DFT results

| crystal | space group | system | method | remark | energy of solution ΔE_sol (ZPE not included) [eV] | E_sol (with ZPE) [eV] |
|---|---|---|---|---|---|---|
| NiSi2 | Fm-3m | F trapped at a vacancy of Si, F next to 1 Si and 1 Ni, including the vacancy's formation, F taken from HF with release of H2, removed Si referred to the pure element | r²SCAN | not checked against measurements | 1.58 | 1.52 |